PET-OMat-S (machine-learned potential) predicts that TaPtIn (F-43m) has a lowest optical phonon at the zone centre (negative if imaginary) of 146.5 cm⁻¹.